| Formula | Space group | System | Method | Remark | Result |
|---|---|---|---|---|---|
| tetragonal Sr2SnO4 | P42/ncm, no. 138 | holes | r2SCAN + spin-orbit coupling | The holes are so heavy that they may hop rather than move in bands, which the calculation assumes | maximum PF/τ at 900 K 15 ×10¹⁰ W/(m K² s) |
| hexagonal CoNi3Rh3 | P63/m, no. 176 | - | r2SCAN + spin-orbit coupling | - | MCA constant 0.25 MJ/m³; anisotropy energy E_ani 0.033 meV per magnetic atom; anisotropy field 0.58 T; magnetic hardness parameter 0.52; theoretical (BH)_max 232 kJ/m³ |
| grumiplucite (Bi2HgS4) | C2/m | - | HSE06 + spin-orbit coupling | - | intrinsic Seebeck coefficient at 600 K -483 μV/K |
| NaCuZrS3 | Cmcm | Mg on Na's site | r2SCAN with HSE06 band edges | further charges may be stable | number of unpaired spins in charge state +1 0.00; number of unpaired spins in charge state 0 1 |
| tetragonal BaAu2In2 | I4/mmm, no. 139 | - | r2SCAN | - | magnitude of e²qQ/h at the Au site 118 MHz; maximum gold nuclear quadrupole resonance (NQR) frequency 58.8 MHz |
| hexagonal ScAu2Ga | P63/mmc, no. 194 | 197Au Mössbauer spectroscopy | r2SCAN | - | Au quadrupole splitting -0.58 mm/s; Vzz(Au) -5.49 ×10²¹ V/m²; Au quadrupolar asymmetry parameter ηQ 0.00 |
| MgMnP2O7 | C2 | at 300 K | r2SCAN+U | - | intragrain lattice thermal conductivity along a for a grain size of 100 nm 1.6 W/m-K; lattice thermal conductivity along the b axis within a single 100 nm grain 1.4 W/m-K; lattice thermal conductivity κL of an individual 100 nm crystallite along the c axis 1.9 W/m-K |
| orthorhombic La11Au4Al9 | Cmmm, no. 65 | 197Au Mössbauer spectroscopy | r2SCAN | - | Au quadrupole splitting 4.13 mm/s; Vzz(Au) 38.1 ×10²¹ V/m²; Au quadrupolar asymmetry parameter ηQ 0.36 |
| Ca8IrSn2 | C2/m | - | r2SCAN | - | Vzz(Ir) 6.53 ×10²¹ V/m²; Ir quadrupolar asymmetry parameter ηQ 0.72; magnitude of e²qQ/h at the Ir site 129 MHz; maximum iridium nuclear quadrupole resonance (NQR) frequency 69.8 MHz |
| orthorhombic LaFe5P3 | Cmcm, no. 63 | - | r2SCAN + spin-orbit coupling | - | orbital contribution to the La magnetic moment with spins oriented along the a axis -0.018 Bohr magnetons; orbital moment of La for c-axis magnetisation -0.013 Bohr magnetons |
| hexagonal YF3 | P63/m, no. 176 | point defect Hf(Y) | r2SCAN with HSE06 band edges | - | Ec − ε(−2/−3) 0.18 eV |
| tetragonal CoRhGe | P4/nmm, no. 129 | - | r2SCAN + spin-orbit coupling | - | MCA constant 0.26 MJ/m³; anisotropy energy E_ani 0.064 meV per magnetic atom; anisotropy field 1.3 T; magnetic hardness parameter 1.14; theoretical (BH)_max 49 kJ/m³ |
| amorphous Co73Y19Hf8 | - | - | r2SCAN | a learned potential made the glass; the density missed its lab check | mean coordination by solid-angle shells 12.045; mean bond length by solid-angle shells 2.76 Å |
| orthorhombic FeNbTe2 | Pmna, no. 53 | - | r2SCAN + spin-orbit coupling | - | μ_orb of Nb (spins ∥ b) 0.003 Bohr magnetons; orbital contribution to the Nb magnetic moment with spins oriented along the a axis 0.036 Bohr magnetons |
| rhombohedral Ba6Pt2AgAu | R3, no. 146 | - | r2SCAN | - | Vzz(Au) -3.56 ×10²¹ V/m²; Au quadrupolar asymmetry parameter ηQ 0.00; magnitude of e²qQ/h at the Au site 47.1 MHz; maximum gold nuclear quadrupole resonance (NQR) frequency 23.6 MHz |
| In0.25Al0.75N/In0.0625Ga0.9375N on GaN(0001) | - | - | HSE06 + spin-orbit coupling | the electron barrier from the first layer into the second missed its lab check | CBO (In0.0625Ga0.9375N relative to In0.25Al0.75N) -0.198 eV |
| orthorhombic NbW5 | Cmmm, no. 65 | - | r2SCAN | - | minimum Drude plasma frequency over polarization directions 6.74 eV; lowest-energy plasmon 15.32 eV |
| Sr4IrGa3 | Pmm2 | 193Ir Mössbauer spectrum | r2SCAN | - | Ir quadrupole splitting 2.92 mm/s; Vzz(Ir) 16.9 ×10²¹ V/m²; Ir quadrupolar asymmetry parameter ηQ 0.87 |
| monoclinic K3Lu(PO4)2 | P21/m, no. 11 | temperature: 300 K | r2SCAN | - | frequency at which the normalised accumulated lattice thermal conductivity reaches 50% 47 cm-1 |
| orthorhombic BaNb2O4 | Pbcm, no. 57 | point defect Cl(O), Wyck. 4d, x/a = 0.48, y/b = 0.65, z/c = 0.25 | r2SCAN with HSE06 band edges | - | ε(+1/0) − Ev 0.60 eV; Ec − ε(+1/0) 0.86 eV; ε(0/−1) − Ev 0.70 eV; Ec − ε(0/−1) 0.76 eV |
| Y5Zr4Co4 | I4/m | - | r2SCAN | - | Dsw 675 meV Å²; exchange constant A 3.1 pJ/m |
| sillenite Bi12GeO20 | - | point defect Ge(Bi), optimal growth conditions for forming the defect | r2SCAN with HSE06 band edges | - | formation energy (charge +1, Fermi level at VBM) -0.83 eV |
| tetragonal WO3 | P-421m, no. 113 | point defect V(O), at (0.24, 0.74, 0.51), Wyckoff 4e, for the growth condition that minimizes the defect's E_f | r2SCAN with HSE06 band edges | further charges may be stable; The perfect crystal gains by a distortion that a defect or a carrier set off in another calculation, so it is probably unstable at 0 K, and these numbers are for the undistorted form | formation energy (charge +1, Fermi level at VBM) -1.20 eV; formation energy (charge 0, Fermi level at VBM) 1.27 eV |
| trigonal TlAgTiF6 | P3, no. 143 | - | r2SCAN shifted to the HSE06 gap | - | static index of refraction (electronic only) 1.69; electronic part of the relative permittivity (εel) 2.86; refractive index n (λ = 589 nm) 1.72; birefringence Δn at long wavelengths 0.024; birefringence (λ = 589 nm) 0.027; Abbe no. 35 |
| tetragonal RaLaMgRuO6 | I-4, no. 82 | - | r2SCAN + spin-orbit coupling | - | Ru orbital moment for magnetization along [1 −0.79 0] -0.008 Bohr magnetons; orbital moment of Ru for c-axis magnetisation -0.005 Bohr magnetons |
| BaHf2O5 | C2/m | K on Ba's site, site 2a at 0 0 0, in the growth that favours it most | r2SCAN with HSE06 band edges | further charges may be stable | formation energy (charge 0, Fermi level at VBM) 0.75 eV |
| trigonal ZrCrAs2 | P-3m1, no. 164 | - | r2SCAN + spin-orbit coupling | - | orbital moment of Cr for c-axis magnetisation -0.012 Bohr magnetons; orbital contribution to the Cr magnetic moment with spins oriented along the a axis -0.007 Bohr magnetons |
| hexagonal Y6PtIn2 | P-62m, no. 189 | - | r2SCAN | - | Vzz(Pt) 40.4 ×10²¹ V/m²; Pt quadrupolar asymmetry parameter ηQ 0.00 |
| Ni5IrZn6 | Cmmm | - | r2SCAN | - | Vzz(Ir) 1.37 ×10²¹ V/m²; Ir quadrupolar asymmetry parameter ηQ 0.52; magnitude of e²qQ/h at the Ir site 27.1 MHz; maximum iridium nuclear quadrupole resonance (NQR) frequency 14.1 MHz |
| rhombohedral Mn3TeS8 | R-3m, no. 166 | - | r2SCAN + spin-orbit coupling | - | Mn orbital moment for magnetization along [0.01 −0.01 1] 0.004 Bohr magnetons; Mn orbital magnetic moment (spin quantization axis along [110]) 0.003 Bohr magnetons |
| IrAu2Zn8 | Immm | 197Au Mössbauer spectrum | r2SCAN | - | Au quadrupole splitting 1.28 mm/s; Vzz(Au) 11.8 ×10²¹ V/m²; Au quadrupolar asymmetry parameter ηQ 0.40 |
| cubic Eu3Ir4Ge4 | I-43m, no. 217 | - | r2SCAN | - | magnitude of e²qQ/h at the Ir site 70.3 MHz; maximum iridium nuclear quadrupole resonance (NQR) frequency 35.2 MHz |